substitutionally Sb-doped MgZnO₂ (Pmc21), Sb_Mg on 3.12% of the Mg sites, 6.6×10²⁰ cm⁻³ (ordered alloy, periodic dopants in charge state q = 0, undoped lattice parameters from r2SCAN, w/o SOC) was studied in TASK on r2SCAN geometries (remark: the same calculation in HSE06 missed its lab check), where its Fermi level above the valence band edge equals 4.353 eV and its rise of the absorption edge equals 0.580 eV. Within DD-r2SCAN, N on O's site in α-Al2O3 (space group R-3c) (net spin 1 μB at charge 0 and 0 μB at charge -1) (remark: such values missed their lab check) is found to have an emission width at 0 K (electron capture at charge 0) of 0.82 eV and an emission width at 0 K (hole capture at charge -1) of 0.82 eV. Vacancy-mediated titanium diffusion in trigonal diniobium nitride (space group P-31m) (substitutional on the Nb site, paired with V_Nb) was studied in PBEsol on r2SCAN geometries (remark: not checked against measurements), where its solute-vacancy binding energy (positive if they attract) equals -0.01 eV. Within BEEF-vdW on rev-vdW-DF2 geometries, an ordered monolayer of the aminosilane C8H21NSi (O-H* + R-SiMe2(NMe2) → O-SiMe2R* + HNMe2, R = butyl) on hydroxylated wurtzite ZnO(0001), with 5.6 bridging OH per nm² (surface density 2.22 molecules per nm², 2 in each cell) (remark: this kind of calculation missed its lab check; the polar slab has an unscreened field; such changes were mostly too negative) is found to have a change in work function on coating (the step in the vacuum level, with no band bending) of 0.69 eV. Within rev-vdW-DF2, an ordered monolayer of the alkene C20H40 (C-H* + R-CH=CH2 → C-CH2CH2R*, R = octadecyl) on diamond(111), with one H on each top C atom (3.65 molecules per nm², 1 per cell) (remark: not checked against measurements) is found to have a reaction energy per molecule (from the uncoated surface and the gas, negative if favourable) of -1.69 eV and a reaction energy per area (from the uncoated surface and the gas, negative if favourable) of -6.2 eV/nm². Within r²SCAN, a free-standing (001) slab, 2.14 nm thick, of tetragonal Al₃Ru₂ (space group I4/mmm) (slab of 15 atomic layers cleaved to leave Al 1.26 Å above the underlying Ru plane on each face) (remark: this method missed its lab check on elements' work functions) is found to have a work function of 3.29 eV. Within r²SCAN, an O atom (bonded to 1 Ga and 3 Zn; 3.11 Å from the defect) at an O vacancy (charge 0; the missing O was bonded to 1 Ga and 3 Zn; nearest metals Zn at 1.4 Å, Zn at 1.8 Å, Zn at 2.1 Å, Ga at 2.2 Å and Ga at 3.5 Å) in amorphous Ga-Zn-O with Ga:Zn = 1:1 (remark: not checked against measurements; a learned potential made the glass; with the core hole its sign may differ) is found to have an initial-state O 1s binding-energy shift (relative to its element's mean in the defect-free film) of 0.26 eV and an initial-state O 1s binding-energy shift (relative to the same atom without the defect) of 0.05 eV. Within r²SCAN, a lithium interstitial defect adjacent to platinum on a lattice site in diamond cubic silicon (lowest-energy configuration for each charge state) (remark: the spin is unsure) is found to have a relaxation volume (charge -1, Fermi level at the valence band top) of 4.8 Å³, a relaxation volume (charge -1, Fermi level at the conduction band bottom) of 7.7 Å³, a slope of the formation energy with tensile biaxial strain in the (001) plane (charge -1, Fermi level at the valence band top, minimum over orientations) of -69 meV/%, a slope of the formation energy with tensile biaxial strain in the (001) plane (charge -1, Fermi level at the valence band top, maximum over orientations) of -21 meV/%, a slope of the formation energy with tensile strain under uniaxial stress along [110] (charge -1, Fermi level at the valence band top, minimum over orientations) of -72 meV/% and a slope of the formation energy with tensile strain under uniaxial stress along [110] (charge -1, Fermi level at the valence band top, maximum over orientations) of 7 meV/%. Antisite gallium on the antimony sublattice adjacent to beryllium on the gallium site in zinc-blende gallium antimonide (-1 charge state, C_3v configuration) was studied in PBEsol at r2SCAN's lattice, where its mean distance from Be to 3 Sb neighbours (for the defect's Be, 64-site cell, one k-point) equals 2.421 Å. Within r²SCAN, a regular O atom near the interface of amorphous HfO2 on amorphous InGaZnO4 (5.6 Å into the amorphous HfO2 from interface 2, total charge +1, reaction: O-H → H on another O, sought towards the channel's middle) (remark: one path at one site in one model; only H's modes are counted; not checked against measurements) is found to have a zero-point correction to the forward barrier (with hydrogen) of -0.140 eV, a zero-point correction to the forward barrier (with deuterium) of -0.099 eV, a zero-point correction to the reverse barrier (with hydrogen) of -0.131 eV, a zero-point correction to the reverse barrier (with deuterium) of -0.093 eV, a zero-point correction to the reaction energy (with hydrogen) of -0.008 eV and a zero-point correction to the reaction energy (with deuterium) of -0.006 eV. Within r²SCAN, an O atom (neighbours Zn at 1.86 Å (which has 4 O), In at 2.03 Å (5 O), In at 2.12 Å (5 O); 2.11 Å from the defect) at an O vacancy (charge +2; the missing O was bonded to 3 In; nearest metals In at 2.1 Å, In at 2.1 Å, In at 2.7 Å, Zn at 3.0 Å and In at 3.8 Å) in amorphous In-Zn-O with In:Zn = 5:1 (remark: not checked against measurements; a learned potential made the glass; without the cell's charged background, about 0.2 eV higher per unit of positive charge; with the core hole its sign may differ) is found to have an initial-state O 1s binding-energy shift (relative to its element's mean in the defect-free film) of 0.48 eV and an initial-state O 1s binding-energy shift (relative to the same atom without the defect) of 0.47 eV. RuF₅* scission to RuF₄* + F* on Al-terminated RuAl (100) precovered by 11.2 F nm⁻² (simulation cell of 1.07 nm² in the surface plane) was studied in RPBE//rev-vdW-DF2 (remark: the surface itself rearranges; the layer rearranges into a higher form than its reference, and a lower one may exist; any barrier to entering the layer is left out), where its energy of the transition state relative to the gas-phase reactant equals -2.17 eV. Within rev-vdW-DF2, the splitting of adsorbed SiH₂I₂ into adsorbed SiHI₂ and one hydrogen adatom on Si-terminated Mo₃Si(110) with silicon predeposited at an areal density of 8.9 atoms/nm² (simulation cell of 1.35 nm² in the surface plane) (remark: this method missed its lab check on clean surfaces' barriers; DFT didn't follow the whole path; it binds differently on the clean surface) is found to have an energy of the transition state less that on the clean surface, both relative to the gas of 1.30 eV. Within rev-vdW-DF2//r2SCAN+rVV10, the reaction O(surface) + 2 HF(g) → 2 F(surface) + H2O(g) on initially bare (110)-oriented rutile GeO₂ after replacement of 5.6 × 10¹⁴ O atoms/cm² with 2 F per atom removed (lateral cell area of 1.07 nm²) (remark: not checked against measurements; sensitive to the slab's thickness) is found to have a mean reaction energy (from zero up to this coverage) of -0.95 eV and a mean reaction energy (from 3.7 per nm² up to this coverage) of -0.60 eV. Within DD-PBE0 on HSE06 geometries, magnesium on the silicon site adjacent to magnesium on the silicon site in quartz (silicon dioxide) (space group P3₂21) (charge -1, spin 1/2, about C1 symmetry, nucleus: Si with 4 O at 1.56 to 1.64 Å, 3.88 Å from the atom with the most spin) (remark: the isotropic part lacks core polarization) is found to have an isotropic ²⁹Si hyperfine coupling a of -1.78 MHz and an axial ²⁹Si hyperfine coupling b (A∥ = a + 2b) of -0.49 MHz. Within LDA on r2SCAN+rVV10 geometries, an unsupported 8-cation-layer Hf₀.₅Zr₀.₅O₂ (011) slab cleaved from the monoclinic P21/c phase (hafnium and zirconium occupying alternate planes, 1 NH₃ added to each face of the 38 Å² cell) (remark: not checked against measurements) is found to have a surface energy (mean of both faces, relative to the crystal and free NH3 at 0 K) of 0.9 J/m², an energy relative to the bulk monoclinic (P21/c) phase and free NH3 at 0 K of 277.7 meV per cation and an energy change from the bare film (per NH3 taken up, negative if favorable) of -1.901 eV. cleavage of SiH₂I₂* into SiHI₂* + H* on a δ-Ni₂Si(100) slab (cell axes b < a < c) terminated by Ni and pre-covered by 5.7 Cl per nm² (simulation cell of 1.05 nm² in the surface plane) was studied in rev-vdW-DF2 (remark: not checked against measurements; an adsorbed state may be short-lived; it may split as it lands), where its reaction energy (each species adsorbed separately) equals -0.66 eV. the short-circuited TiN(111)/Pca2_1-Hf₀.₅Zr₀.₅O₂(001)/TiN(111) heterostructure with each electrode terminated by its Ti plane (8 cation planes thick, ordered alloy, rock-salt TiN strained to fit the film, abrupt single-domain model, polarization counted from cubic fluorite, with 1/2 O removed and 1/2 F added for each outermost cation at its top interface, polarized away from the top interface) was studied in LDA on r2SCAN+rVV10 geometries (remark: not checked against measurements; the film became distorted at an interface; the reference film became distorted at an interface; includes any change in the interface's reconstruction), where its energy change from the stoichiometric interface (relative to O2 and F2 at 0 K, uncorrected) equals 0.97 eV per O replaced. inward diffusion of H at the Al-terminated γ-TiAl(110) surface (indices of the four-atom cell, 1.5 H atoms/nm², from its most stable site up to 2.15 Å deep to that 2.15 to 5 Å deep, no tunneling) was studied in rev-vdW-DF2 + harmonic transition-state theory (remark: not checked against measurements), where its log10 of the rate constant in s⁻¹ (200 °C) equals 7.1, its log10 of the rate constant in s⁻¹ (300 °C) equals 8.1 and its log10 of the rate constant in s⁻¹ (400 °C) equals 8.8. Within ωB97M-V//r2SCAN+rVV10, C₂H₄ adsorbed on the hydroxylated bixbyite Y₂O₃ (111) surface (3.1 bridging OH nm⁻²) (intact molecule, surface coverage 0.52 nm^-2) (remark: not checked against measurements) is found to have an adsorption energy (negative if bound) of -0.50 eV. Tantalum on the zirconium site adjacent to calcium on the zirconium site in monoclinic zirconium oxide (charge 0, spin 1/2, about C1 symmetry, nucleus: Ta with 7 O at 1.85 to 2.27 Å, part of the defect, 4.4 Å from the atom with the most spin) was studied in PBEsol on HSE06 geometries (remark: transition-metal guests' couplings missed their lab check; this charge is never the stable one; the isotropic part lacks core polarization), where its axial ¹⁸¹Ta hyperfine coupling b (A∥ = a + 2b) equals -0.10 MHz. An O atom (bonded to As and Ga of the surface) of adsorbed atomic O on bare In0.5Ga0.5As(110) (coverage 0.69 per nm²) was studied in r2SCAN ΔSCF on r2SCAN+rVV10 geometries (remark: its lab check passed, but had no case like this; the alloy is an ordered stand-in; a bond of the surface opens), where its core-level O 1s binding energy (from the vacuum level of the adsorbate-free surface, calibrated to one measured line) equals 534.75 eV. Within a mean-field microkinetic model on rev-vdW-DF2 (worse than guessing on published processes), thermal ALD of CoAl on Al/Co-terminated CoAl(110) using sequential pulses of CpCo(CO)2, Al(CH₃)₂Cl and H₂ (doses: 10 Pa for 2 s then 100 Pa for 10 s then 100 Pa for 10 s, with 5 s purges) (remark: this model missed its lab check; the model has no sink for the precursor's carbon, so any that stays limits growth; no growth of CoAl, with solid C favoured; that may be false, as this functional puts deposition too far uphill) is found to have a net Al growth per cycle (200 °C) of 0.0076 atoms/nm² and a net Co growth per cycle (200 °C) of 0.0076 atoms/nm². Within r2SCAN ΔSCF, calcium on the gallium site adjacent to arsenic on the nitrogen site in wurtzite gallium(III) nitride (charge +3, atom: N with 1 As at 1.89 Å, 2 Ga at 1.94 to 1.96 Å and 1 Ca at 2.24 Å, 1.7 Å from the defect) (remark: such values missed their lab check) is found to have a core-level N 1s binding-energy shift (relative to the perfect crystal) of 1.09 eV, an initial-state part of the N 1s shift (relative to the perfect crystal) of 1.31 eV and a final-state (screening) part of the N 1s shift (relative to the perfect crystal) of -0.22 eV.